Simulation summary

The Si<sub>C</sub>–O<sub>i</sub> pair in 4H-SiC (#186) (4H polytype, charge +1, spin 1/2, on the quasi-cubic site of C, about C1 symmetry, nucleus: Si with 3 C at 1.85 to 1.90 Å, 1 O at 1.96 Å and 1 Si at 2.28 Å, 2.28 Å from the atom with the most spin) was studied in HSE06 (remark: this charge is never the stable one), where its net spin on the atom (in its Voronoi cell) equals 0.175 electrons, its net s spin on the atom (in its PAW sphere) equals 0.006 electrons, its net p spin on the atom (in its PAW sphere) equals 0.065 electrons and its net d spin on the atom (in its PAW sphere) equals 0.023 electrons. An In<sub>Ni</sub> center in cubic Ni<sub>3</sub>Si (#221) was studied in r2SCAN (remark: not checked against measurements), where its solution energy (against bulk In and bulk Ni) equals 1.95 eV. Within HSE06 on r2SCAN geometries, an H atom (neighbours Zn at 1.61 Å (which has 3 O), Zn at 1.66 Å (2 O); nearest O at 2.56 and 2.63 Å) at an O vacancy holding one H (charge 0; as H on metal; the missing O was bonded to 1 In and 3 Zn; nearest metals Zn at 1.6 Å, In at 2.1 Å, Zn at 2.1 Å, Zn at 2.1 Å and Zn at 3.1 Å) in a-InZnO (In:Zn = 1:3) (remark: a learned potential made the glass; it may ionize in a larger cell; this form is never the stable one in HSE06) is found to have a net s spin on the atom (in its PAW sphere) of 0.039 electrons. Within RPBE//r2SCAN+rVV10, the reaction Hf* + 4 F* + CH3OH(g) → Hf vacancy + HfF3(OCH3)(g) + HF(g) at a top Hf atom (originally bonded to 6 F) on HfF<sub>4</sub> surface with (-111) orientation (cell area 1.78 nm²) (remark: r2SCAN+rVV10 missed its lab check on which materials etch) is found to have an overall reaction energy per atom removed of 1.58 eV.